compound & case & functional & remark & segregation energy from the ninth atomic layer to the third atomic layer (negative if favourable) [eV] & segregation energy from the ninth atomic layer to the fifth atomic layer (negative if favourable) [eV] & segregation energy from the ninth atomic layer to the seventh atomic layer (negative if favourable) [eV] \\
\hline
pristine GaAs(001) c(4×4)β & neutral Al atom on Ga's site, periodic surface cell, 1.28 nm² & rev-vdW-DF2//r2SCAN+rVV10 & r2SCAN+rVV10 missed its lab check & 0.05 & 0.00 & 0.00 \\